Simulation summary

| Formula | Space group | Case | Method | Remark | Surface energy relative to the bulk and H2 molecules [J/m²] |
|---|---|---|---|---|---|
| 2H-CSi (11-20) | - | H-terminated 6.2 Å slab | PET-OMAD-S (machine-learned potential) | - | -0.025 |
| GeSi (001) | C2/c | H-terminated 4.8 Å slab | DFT (LDA) | doubtful: it includes the strain energy of another functional's geometry | -0.087 |
| 4H-Ge | P63/mmc | (0001) surface, 13.4 Å film, hydrogen-capped | DFT-PBEsol | - | 0.295 |
| Ge3Si2Sn (11-20) | P3m1 | H-terminated 6.1 Å slab | DFT-PBEsol | - | 0.222 |
| Ge2SiSn (010) | Fmm2 | H-terminated 14.8 Å slab | PET-MAD-S 1.6 (machine-learned potential) | - | 0.533 |
| Si (001) | - | H-terminated 21.8 Å slab | DFT (r2SCAN) | doubtful: it includes the strain energy of another functional's geometry | 0.530 |
| SnGe3 | C2/m | (001) surface, 21.5 Å film, hydrogen-capped | DFT-PBEsol | - | 0.601 |
| SiSn (001) | Pmma | H-terminated 6.0 Å slab | MACE-MPA-0 (machine-learned potential) | - | 0.884 |
| Si3Sn (11-20) | R3m | H-terminated 12.2 Å slab | DFT-PBE | - | 0.076 |
| GeSiSn2 (11-20) | R3m | H-terminated 8.6 Å slab | PET-MAD-S 1.6+D3(BJ) (machine-learned potential) | - | 0.553 |
| lonsdaleite (C) | P63/mmc | (10-10) surface, 10.8 Å film, hydrogen-capped | r2SCAN+D4 | doubtful: it includes the strain energy of another functional's geometry | -0.506 |
| GeSi3 (100) | P2/m | H-terminated 19.2 Å slab | PET-OMAD-S (machine-learned potential) | - | 0.183 |
| zinc-blende CSn (110) | - | H-terminated 5.4 Å slab | DFT-PBE | - | -0.241 |
| Si5Sn (100) | I-4m2 | H-terminated 7.9 Å slab | DFT-PBEsol | - | 0.187 |
| Si2Sn (100) | I-4m2 | H-terminated 8.2 Å slab | DFT-PBEsol | - | 0.227 |
| SnGe | F-43m | (110) surface, 10.8 Å film, hydrogen-capped | DFT-PBE | doubtful: it includes the strain energy of another functional's geometry | 0.402 |
| Ge3Si (10-10) | P63mc | H-terminated 6.9 Å slab | PET-OMAD-S (machine-learned potential) | - | 0.238 |